First-principles data

Calculations on BHF2(ads) → BHF(ads) + F(ads) on the Ru(0001) surface with RPBE//rev-vdW-DF2 (remark: a reactant or product has no intact minimum) yield an E_TS − E_IS, with the adsorbed reactant as initial state of 0.72 eV and a transition-state energy relative to the gas-phase reactant of 0.34 eV.